Q: What does r2SCAN with HSE06 band edges give for a film of crystalline TiC on a-ZrO2, interfacial oxygen 2 nm⁻² (remark: a learned potential made the glass; doubtful)?
A: The hole barrier is 4.29 eV.

Q: What does r2SCAN+rVV10 give for bilayer ZrTe5 (remark: this method failed a lab check: work of separation)?
A: The work of separation is 0.256 J/m².

Task: estimate the r2SCAN+rVV10 result for YB6(111)/NdOBr(001).
Answer: shortest distance across 3.13 Å and interface dipole 0.39 eV

Task: estimate the r2SCAN+rVV10 with HSE06 band edges result for Ir(111) on MgSiN2(010) (β-NaFeO2 structure).
Answer: electron barrier 3.16 eV

Q: What does r2SCAN+rVV10 give for TbPO4(100)/BaTe2(101)?
A: The work of separation is 0.93 J/m², the shortest distance across is 2.64 Å and the interface dipole is 0.53 eV.

Task: estimate the r2SCAN+rVV10 with HSE06 band edges result for a PrMg(100) contact on SrO2(001) (remark: this method failed a lab check: a barrier's change between two metals on one substrate; 4f levels left out).
Answer: electron barrier 2.61 eV and hole barrier 2.10 eV

Q: What does r2SCAN+rVV10 give for TiAlN2(001) [rock salt (100)]/Zr3Si(100)?
A: The work of separation is 2.82 J/m², the shortest distance across is 2.20 Å and the contact potential is -1.65 eV.

Q: What does r2SCAN+rVV10 with HSE06 band edges give for Im-3m W(111) on P63/mmc BN(0001) (remark: this method failed a lab check: a barrier's change between two metals on one substrate)?
A: The electron barrier is 2.23 eV and the hole barrier is 3.29 eV.

Task: estimate the r²SCAN result for the interface between La5Si3 and Ge(111).
Answer: interface energy -0.64 J/m²

Q: What does HSE06+SOC give for In0.0625Ga0.9375N/Al0.5Ga0.5N on In0.125Al0.875N(0001)?
A: The electron barrier from the first layer into the second is 0.764 eV, the theoretical first layer's gap is 2.986 eV and the theoretical second layer's gap is 4.255 eV.

Q: What does r²SCAN give for a film of crystalline Zr on a-ZrO2, interfacial oxygen 4.5 nm⁻² (remark: a learned potential made the glass; this method failed its lab check)?
A: The effective work function is 3.500 eV.

Q: What does r2SCAN+rVV10 with HSE06 band edges give for a Ta2C(01-11) contact on AgAlO2(10-10) (remark: this method failed a lab check: a barrier's change between two metals on one substrate)?
A: The electron barrier is 0.51 eV and the hole barrier is 2.36 eV.